The point defect Vac_As^{×} (site 2 of 3) in Sr2Cu3NiAs4 (space group P-4m2, #115) (30-atom cell) was studied in PBEsol+DMFT, where its maximum PM-phase persistent d-shell moment equals 0.231 μ_B and its largest unscreened (instantaneous) d-shell local moment equals 0.989 μ_B.
Within PBEsol+DMFT, the (110) surface of CrMnCoSi (space group F-43m) (5.9 Å film) is found to have a maximum PM-phase persistent d-shell moment of 3.165 μ_B and a largest unscreened (instantaneous) d-shell local moment of 3.416 μ_B.